Computed values

Within r2SCAN, ZnBe₃Se₄ [P-43m, No. 215] is found to have a magnetization M of 0.00 μ_B/atom.
Within r2SCAN, ZnGaAsS [R3m] is found to have a magnetization M of 0.00 μ_B/atom.
Zr₃Se₄ [Cmmm, No. 65] was studied in r2SCAN, where its magnetization M equals 0.00 μ_B/atom.
MnUO₄ [Cmmm, No. 65] was studied in HSE06 (remark: the magnetic order is undecided), where its magnetization M equals 0.83 μ_B/atom.
Within r2SCAN, Ti₂Ta₃B₆ [Amm2, No. 38] is found to have a magnetization M of 0.00 μ_B/atom.
LuPt [Pnma, No. 62] was studied in r2SCAN, where its magnetization M equals 0.00 μ_B/atom.
Within r2SCAN, FeNi₄ [I4/m, No. 87] is found to have a magnetization M of 1.16 μ_B/atom. In experiments on Ni0.8Fe0.2 (alloy, Fm-3m), the saturation moment per atom is 1 μB.
Within r2SCAN+rVV10, SnSbSe [C2/m, No. 12] is found to have a magnetization M of 0.00 μ_B/atom.
Cu₂CdBr₄ [I-42m, No. 121] was studied in r2SCAN+rVV10, where its magnetization M equals 0.00 μ_B/atom.
Within r2SCAN, Cd₂OTe [I-42d, No. 122] is found to have a magnetization M of 0.00 μ_B/atom.
MgMoN₂ [P6₃/mmc, No. 194] was studied in r2SCANh, where its magnetization M equals 0.00 μ_B/atom.
Within HSE06, ordered Ga₁.₅Al₀.₅O₃ [P-1, No. 2] is found to have a magnetization M of 0.00 μ_B/atom.
RbInMo₂O₈ [P-3m1, No. 164] was studied in r2SCAN, where its magnetization M equals 0.00 μ_B/atom.
Within r2SCAN, Mg₂Ni₂H₅ [P4/mmm, No. 123] is found to have a magnetization M of 0.00 μ_B/atom.
Within r2SCAN, Cu₂MnIn [Fm-3m, No. 225] is found to have a magnetization M of 1.00 μ_B/atom. Experiment gives it a saturation moment per atom of 1 μB.
AsTeSe2 [P1] was studied in r2SCAN, where its magnetization M equals 0.00 μ_B/atom.